Computed values

We ran DFT-LDA on GeBiGaTe4 in P2 and found that its E_form is -0.06 eV atom⁻¹.

When Cr3S4-type triiron tetraselenide (spins ferromagnetic) is calculated with DFT (PBEsol) (remark: doubtful: it includes the strain energy of another functional's geometry), the E_form is -0.29 eV atom⁻¹. Experimentally, Fe3Se4 (C2/m) has a formation enthalpy of -212.2 kJ/mol.

We ran TPSS on Sr2TiTaO6 in P4/mmm, no. 123 (remark: doubtful: it includes the strain energy of another functional's geometry) and found that its E_form is -3.10 eV atom⁻¹.

When ordered W0.25Mo0.75N in P-6m2, no. 187 is calculated with DFT (PBEsol), the E_form is -0.57 eV atom⁻¹.

We ran DFT (PBEsol) on 10H-zinc sulfide in P6_3mc, no. 186 and found that its E_form is -0.81 eV atom⁻¹. In the lab, ZnS (phase not stated) shows a formation enthalpy of -202.9 kJ/mol, or -1.051 eV/atom (298 K).

We ran PET-OMAD-S+D3(BJ) (machine-learned potential) on ordered Sn0.125Si0.875C in Pm, no. 6 and found that its E_form is -0.12 eV atom⁻¹.

When CaSc2NbO6 in R32, no. 155 is calculated with DFT (PBE), the E_form is -2.92 eV atom⁻¹.

We ran DFT-LDA on InVS2Se2 in Cm, no. 8 (remark: doubtful: it includes the strain energy of another functional's geometry) and found that its E_form is -0.53 eV atom⁻¹.

We ran DFT (PBE) on BaPbNb2O6 in P4/mmm (remark: doubtful: it includes the strain energy of another functional's geometry) and found that its E_form is -2.38 eV atom⁻¹.

We ran MACE-MPA-0 (machine-learned potential) on WPBr in P-6m2, no. 187 (remark: doubtful: it includes the strain energy of another functional's geometry) and found that its E_form is 0.11 eV atom⁻¹.

When PdNiGe in P3m1, no. 156 is calculated with AM05 (remark: doubtful: it includes the strain energy of another functional's geometry), the E_form is -0.30 eV atom⁻¹.

When Mn2PCl in P3m1, no. 156 is calculated with DFT-LDA (remark: doubtful: it includes the strain energy of another functional's geometry), the E_form is 0.05 eV atom⁻¹.

We ran DFT-LDA on IrNiSi in Amm2, no. 38 (remark: doubtful: it includes the strain energy of another functional's geometry) and found that its E_form is -0.47 eV atom⁻¹.

When W2MoGeSi5 in Cm, no. 8 is calculated with DFT (PBEsol) (remark: doubtful: it includes the strain energy of another functional's geometry), the E_form is -0.41 eV atom⁻¹.

We ran PET-OMat-S (machine-learned potential) on RuCoNi2Si8 in Cm and found that its E_form is -0.38 eV atom⁻¹.

When AgNSe2 in Imm2, no. 44 is calculated with PBE+D3(BJ), the E_form is 0.56 eV atom⁻¹.